Mg3Lu4Ga [#123]; PET-OMAD-S (machine-learned potential); V/N: 24 Å³/atom
ordered Mo0.25W0.75Te2 [#44]; r2SCAN+rVV10; largest W–ligand distance in the first coordination shell: 2.727 Å
Nb3AlN2 [#194]; SevenNet-0 (machine-learned potential); V/N: 13 Å³/atom
KBrF6 (potassium hexafluorobromate) [#166]; AM05; V/N: 16 Å³/atom
Zr3AlN [#63], (010) in-plane biaxial strain of +1.6%; TM; calculated bandgap: 0.0 eV
LaSc3O6 [#148]; r2SCAN; CBM effective mass: 1.54 m_e
ordered Hf0.5Zr0.5I2Cl [#5], (001) in-plane biaxial strain of +1%; LDA; strain energy per atom: 0.259 meV/atom; average in-plane stress (tensile positive): 0.236 GPa
Ti5Au [#12]; PET-MAD-S 1.6 (machine-learned potential) (remark: doubtful: it relaxed to a cell whose proportions differ from the given one's by over 8%); K_0: 114 GPa
BaSc4Ga5 [#123]; r2SCAN; formation enthalpy: -0.6 eV/atom
NbSn2S6 [#12], under uniaxial strain of -3% in the [001] direction; rev-vdW-DF2; density of states N(E) averaged over approximately E_F ± 0.2 eV: 0.249 states/eV per atom; strain energy per atom: 2.500 meV/atom; σ (uniaxial, tension positive): -1.091 GPa
La2YBiO4Te2 [#38], under uniaxial strain of -1% in the [010] direction; r2SCAN (remark: doubtful: the result may have an error that comes from the set-up or the analysis); CBM effective mass: 1.19 m_e
Rb3TaCO8 [#8]; mTASK (remark: doubtful); CBM effective mass: 3.69 m_e
BaYMn4P4 [#123], 1.5 GPa; PBEsol; volume strain ε_V: -1.304 %
Ta8Pt [#139]; PBEsol; formation enthalpy: -0.2 eV/atom
Ba4Se3 [#166]; LDA (VWN); density of states N(E) averaged over approximately E_F ± 0.2 eV: 0.534 states/eV per atom
W2MoCo3 [Pmm2], -2.4% biaxial strain in the (010) plane; HSE06; calculated bandgap: 0.0 eV